{"compound": "pristine rutile SnO2(110)", "system": "ligand transfer O* + SiF4 → O-SiF3* + F*, which hands F to a top Sn atom (originally bonded to 5 O), in-plane supercell area: 1.29 nm2", "method": "r²SCAN+rVV10", "remark": "sensitive to the slab's thickness", "length of the new F-Sn bond in the product [Å]": 1.93, "length of the new Si-O bond in the product [Å]": 1.63}